Calculated properties

We ran r2SCAN on Ni3PS (space group P21/m, No. 11) and found that its imaginary part of the interband dielectric function at 3 eV is 8.0 and its imaginary part of the interband dielectric function at 5 eV is 5.6.